Relaxed structures from a DFT study of the reaction TiF4* → TiF3* + F* on Al-terminated γ-TiAl(110) precovered with 8.8 CH3 per nm²

They can include metastable forms and reference structures, such as a clean host or a free molecule. Learned potentials proposed many of the starting structures, and made any amorphous part.

A slab (Al48C12H36Ti36), relaxed in rev-vdW-DF2 with the first 48 atoms held:
132
Lattice="12.1905 0 0 -4.0635 11.2331 0 0 0 25" pbc="T T F"
Al 0 1.404 6
Al 4.064 1.404 6
Al 8.127 1.404 6
Al 0 4.212 6
Al 4.064 4.212 6
Al 8.127 4.212 6
Al 0 7.021 6
Al 4.064 7.021 6
Al 8.127 7.021 6
Al 0 9.829 6
Al 4.064 9.829 6
Al 8.127 9.829 6
Ti 2.032 0 7.404
Ti 6.095 0 7.404
Ti 10.159 0 7.404
Ti 2.032 2.808 7.404
Ti 6.095 2.808 7.404
Ti 10.159 2.808 7.404
Ti -2.032 5.617 7.404
Ti 2.032 5.617 7.404
Ti 6.095 5.617 7.404
Ti -2.032 8.425 7.404
Ti 2.032 8.425 7.404
Ti 6.095 8.425 7.404
Al 0 1.404 8.808
Al 4.064 1.404 8.808
Al 8.127 1.404 8.808
Al 0 4.212 8.808
Al 4.064 4.212 8.808
Al 8.127 4.212 8.808
Al 0 7.021 8.808
Al 4.064 7.021 8.808
Al 8.127 7.021 8.808
Al 0 9.829 8.808
Al 4.064 9.829 8.808
Al 8.127 9.829 8.808
Ti 2.032 0 10.212
Ti 6.095 0 10.212
Ti 10.159 0 10.212
Ti 2.032 2.808 10.212
Ti 6.095 2.808 10.212
Ti 10.159 2.808 10.212
Ti -2.032 5.617 10.212
Ti 2.032 5.617 10.212
Ti 6.095 5.617 10.212
Ti -2.032 8.425 10.212
Ti 2.032 8.425 10.212
Ti 6.095 8.425 10.212
Al 0.023 1.412 11.599
Al 4.055 1.417 11.562
Al 0.003 4.228 11.631
Al 4.053 4.249 11.611
Al -0.001 7.007 11.643
Al 4.059 7.045 11.553
Al -0.007 9.814 11.563
Al 8.129 9.801 11.56
Al 8.131 1.418 11.748
Al 8.147 4.161 11.75
Al 8.123 6.982 11.666
Al 4.06 9.857 11.681
Ti -2.017 8.4 12.946
Ti -2.017 11.221 12.881
Ti 5.963 2.813 13.013
Ti 2.048 2.864 12.962
Ti 2.005 5.649 13.037
Ti 1.973 8.479 13.049
Ti 1.906 11.228 13.013
Ti 6.191 11.21 12.999
Ti 10.347 2.782 13.148
Ti 6.076 5.633 13.073
Ti 6.134 8.441 13.074
Ti -1.985 5.534 13.157
Al 4.018 7.07 14.104
Al 8.229 9.853 14.204
Al 3.868 1.401 14.296
Al -0.15 9.848 14.255
Al 4.101 9.928 14.488
Al 0.311 1.316 14.599
Al 3.942 4.196 14.594
H 6.634 2.225 14.825
Al 0.312 4.128 14.762
Al 7.575 4.24 14.754
Al 8.644 7.178 14.795
H 6.537 0.402 14.883
C 5.89 1.353 14.892
H 9.657 3.121 14.941
C 10.337 4.071 14.946
Al -0.661 7.201 14.921
H 9.702 5.072 14.963
H 1.531 6.168 14.956
H 6.425 6.178 15.036
C 2.216 7.085 14.963
C 5.762 7.123 15.042
H 1.605 8.056 15.004
H 6.406 8.059 15.098
Al 9.882 0.737 15.385
H 5.629 1.396 15.966
H 10.563 4.072 16.025
H 2.58 7.036 16.006
H 5.369 7.074 16.075
C 3.81 9.67 16.489
C 0.622 0.915 16.583
C 4.122 4.445 16.587
H 1.717 0.992 16.7
C 7.676 3.966 16.73
C 0.729 4.213 16.738
H 3.074 8.881 16.709
C 8.442 7.267 16.791
H 5.114 4.82 16.872
C -0.407 7.402 16.893
H -3.72 11.118 16.869
H 7.111 3.067 17.025
H 1.521 3.484 16.957
H 3.368 5.132 17.001
H 1.105 5.199 17.046
H 4.742 9.42 17.023
H 3.414 10.588 16.95
H 3.979 3.484 17.11
H 8.831 8.243 17.128
H 8.681 3.881 17.162
H 7.188 4.822 17.22
H 7.412 7.177 17.161
H 0.636 7.57 17.202
H -0.99 8.283 17.208
C 9.614 1.123 17.303
H 0.157 1.599 17.303
H 9.04 6.491 17.292
H -0.122 3.978 17.4
H -0.784 6.537 17.458
H 8.552 1.239 17.56
H 10.139 2.042 17.606
H 10.017 0.297 17.909
